ordered ZnS0.2Se0.6Te0.2 [P1, no. 1], neutral Se vacancy defect (site 3 of 3), 30 atoms per supercell | HSE | calculated largest energy gap near the Fermi level: 2.549 eV | calculated occupied-unoccupied gap: 2.549 eV
spinel zinc gallate, Se dopant on a Zn site, 1 out of 4 | HSE | calculated largest energy gap near the Fermi level: 2.093 eV | calculated occupied-unoccupied gap: 2.093 eV
ordered Zr0.25Ti0.75CoNiZn [I222, no. 23] | r²SCAN | average distance from Zr to its 12 nearest neighbors: 2.668 angstrom
rhombohedral boron nitride, O dopant on a N site, 1 out of 32 | rVV10 (remark: doubtful: the moment doesn't fit the electron count, so bands are partly filled on this k-mesh) | net spin magnetic moment per cell: 0.704 Bohr magnetons | maximum local spin moment: 0.026 Bohr magnetons
zirconium monophosphide (ZrP) [R3m, no. 160] | GGA-PBEsol | density of states within about 0.4 eV of the Fermi energy: 0.274 states/eV per atom
HfTiMo2N2 [Pm], neutral Hf-on-Ti antisite, 24-atom cell | GGA-PBEsol | density of states within about 0.4 eV of the Fermi energy: 0.441 states/eV per atom
Hf-Pt-Ga-Bi compound Hf2Pt2GaBi [I-42d, no. 122], (110) slab, 6.7-Å-thick slab | WC | calculated band gap: 0.00 eV
Ca4GeP [P4/mmm, no. 123], Sc dopant on a Ca site, 1 out of 16 | r2SCAN+SOC | density of states within about 0.4 eV of the Fermi energy: 0.411 states/eV per atom
MnS6F2 [C2/m, no. 12], two-dimensional crystal, 2L | r2SCAN+D3(BJ) (remark: not the ground state) | energy of cleavage: 0.41 J m⁻²
Ta-Ru-Co compound TaRuCo2 [I4/mmm, no. 139], neutral Ta vacancy defect, 32 atoms per supercell | GGA-PBEsol | density of states within about 0.4 eV of the Fermi energy: 1.256 states/eV per atom
Cs2ZnSnTe3Se [Cm, no. 8] | RS-DDH | calculated band gap: 2.16 eV
MnFe4Pt4Ni [P4mm] | SevenNet-0 (machine-learned potential) (remark: not the ground state) | ΔH_f: -0.14 eV atom⁻¹